Within DFT-LDA, InSe (indium(II) selenide) (#194) is found to have an electronic DOS in a window of about ±0.2 eV centered on the Fermi energy of 0.323 states/eV per atom and an average electron speed at the Fermi level of 7.866 10⁵ m/s.